Within GGA-PBE, the (111) surface of Ir2P (Fm-3m) (9.7 Å film) is found to have a surface energy σ of 1.82 J m-2.

the RuNiSi₂(110) surface (P4/mmm) (6.2 Å film) was studied in r²SCAN (remark: doubtful: it includes the strain energy of another functional's geometry), where its surface energy σ equals 1.10 J m-2.

Within vdW-DF-cx, the Al₄GeO₈(001) surface (C2/m) (15.1 Å film) (remark: doubtful: it includes the strain energy of another functional's geometry) is found to have a surface energy σ of 2.10 J m-2.

the Sr₂InSbN₄(100) surface (C2/m) (17.4 Å film) was studied in WC (remark: doubtful: it includes the strain energy of another functional's geometry), where its surface energy σ equals 1.94 J m-2.

Within SevenNet-0 (machine-learned potential), the FeCo₂(112̄0) surface (P6̄m2) (4.9 Å film) is found to have a surface energy σ of 2.21 J m-2.

Within GGA-PBEsol, the Sc₂GaN₃(010) surface (Immm) (6.7 Å film) is found to have a surface energy σ of 1.12 J m-2.

the PdNiSi₂(010) surface (P2₁/m) (5.1 Å film) was studied in DFT-LDA, where its surface energy σ equals 1.86 J m-2.

the tungsten(111) surface (4.6 Å film) was studied in GGA-PBEsol, where its surface energy σ equals 3.87 J m-2. Experiment gives W (Im-3m) a mean surface energy of 2.9 J/m² (crystal-vapor).